We ran RPBE//rev-vdW-DF2 on the reaction CH3OH* → CH2OH* + H* on Ru(0001) precovered with 2.0 CH2CHCHCH2 per nm² (1.02 nm² cell) and found that its reverse activation barrier from the separately adsorbed products is 0.84 eV.
When the surface reaction Si₂H₆(ads) → 2 SiH₃(ads) on Si-terminated tetragonal MoSi₂(112) with 6.5 Br per nm² coadsorbed (supercell area of 1.24 nm²) is calculated with optB88-vdW//rev-vdW-DF2 (remark: the same calculation in rev-vdW-DF2 missed its lab check on clean surfaces' barriers; the surface itself rearranges; the layer rearranges into a higher form than its reference, and a lower one may exist; the layer has a lower arrangement that the search missed; DFT didn't follow the whole path), the reverse activation barrier from the separately adsorbed products is 1.69 eV.
We ran r2SCAN+rVV10//rev-vdW-DF2 on the reaction Si2H6* + Cl* → SiH3SiH2* + HCl* on Si-terminated CoSi2(111) precovered with 9.0 Cl per nm² (1.12 nm² cell) (remark: the same calculation in rev-vdW-DF2 missed its lab check on clean surfaces' barriers; the surface itself rearranges; the layer rearranges into a higher form than its reference, and a lower one may exist; an adsorbed state may be short-lived; the barrier may be too high, as the path starts above the reactants' lowest state; may include a further rebuilding of the surface) and found that its reverse activation barrier from the separately adsorbed products is 2.08 eV.
We ran optB88-vdW//rev-vdW-DF2 on the reaction Si2H6* → SiH3SiH2* + H* on Ni-terminated δ-Ni2Si(100) (axes b < a < c) precovered with 2.9 CH2CHCH2 per nm² (1.05 nm² cell) (remark: the same calculation in rev-vdW-DF2 missed its lab check on clean surfaces' barriers; the layer rearranges into a higher form than its reference, and a lower one may exist; an adsorbate has partly split) and found that its reverse activation barrier from the separately adsorbed products is 0.26 eV.
We ran rev-vdW-DF2 on Cl loss from SiCl₃OH* to give SiCl₂OH* and Cl* on the Si-terminated (110) facet of Mo₃Si already carrying 11.8 O adatoms per nm² (supercell area of 1.35 nm²) (remark: this method missed its lab check on clean surfaces' barriers; the surface itself rearranges; the layer rearranges into a lower form than its reference; the layer has a lower arrangement that the search missed) and found that its reverse activation barrier from the separately adsorbed products is 1.15 eV.
We ran r2SCAN+rVV10//rev-vdW-DF2 on decomposition of Si₃H₈* to SiH₃SiH₂* + SiH₃* on C54-structured TiSi₂(111) with Si termination and a precoverage of 1.7 C₆H₆/nm² (supercell area of 1.82 nm²) (remark: the same calculation in rev-vdW-DF2 missed its lab check on clean surfaces' barriers) and found that its reverse activation barrier from the separately adsorbed products is 1.29 eV and its E_TS relative to the gas-phase reactant is 0.05 eV.
When CH₃OH* → CH₂OH* + H* on Mo(110) precovered with 5.3 Cl/nm² (supercell area of 1.12 nm²) is calculated with RPBE//rev-vdW-DF2 (remark: the layer rearranges into a higher form than its reference, and a lower one may exist; the barrier may be too high, as the path starts above the reactants' lowest state), the reverse activation barrier from the separately adsorbed products is 0.88 eV.
When SiF₄* → SiF₃* + F* on a RuSi(110) slab (CsCl type, Ru/Si-terminated) with a preadsorbed Si coverage of 14.4 nm⁻² (supercell area of 0.97 nm²) is calculated with RPBE//rev-vdW-DF2 (remark: the surface itself rearranges), the reverse activation barrier from the separately adsorbed products is 1.58 eV.
We ran rev-vdW-DF2 on the reaction AlH(CH3)2* → Al(CH3)2* + H* on Al-terminated θ-CuAl2(001) precovered with 2.2 dmap per nm² (1.83 nm² cell, dmap: 1-dimethylamino-2-propoxide) (remark: this method missed its lab check on clean surfaces' barriers; the surface itself rearranges) and found that its reverse activation barrier from the separately adsorbed products is 0.39 eV and its E_TS relative to the gas-phase reactant is -0.83 eV.
We ran RPBE//rev-vdW-DF2 on the reaction SiH2Cl2* → SiHCl2* + H* on Si-terminated MnP-type RhSi(011) (axes b < a < c) precovered with 4.4 CH2CHCH2 per nm² (supercell area of 1.58 nm²) (remark: the layer rearranges into a higher form than its reference, and a lower one may exist; DFT didn't follow the whole path) and found that its reverse activation barrier from the separately adsorbed products is 1.59 eV, its E_TS relative to the gas-phase reactant is 2.50 eV and its difference in gas-referenced transition-state energy between the covered and clean surfaces (covered − clean) is 2.24 eV.
When the reaction SiH3CH3* → CH3* + SiH3* on Si-terminated PtSi(011) (axes b < a < c) precovered with 4.4 PF3 per nm² (supercell area of 1.58 nm²) is calculated with RPBE//rev-vdW-DF2 (remark: the layer rearranges into a lower form than its reference; an adsorbed state may be short-lived; counts from the reactant's rearranged layer; the search may have missed a lower arrangement of the layer), the reverse activation barrier from the separately adsorbed products is 2.33 eV.
When the elementary step Si₂H₆(ads) → SiH₃SiH₂(ads) + H(ads) on NiSi(111) terminated by both Ni and Si, at a 1-dimethylamino-2-propoxide precoverage of 1.9 nm⁻² (1.54 nm² cell, dmap: 1-dimethylamino-2-propoxide) is calculated with rev-vdW-DF2 (remark: this method missed its lab check on clean surfaces' barriers; the layer rearranges into a lower form than its reference; the layer has a lower arrangement that the search missed; the surface itself rearranges), the reverse activation barrier from the separately adsorbed products is 1.10 eV.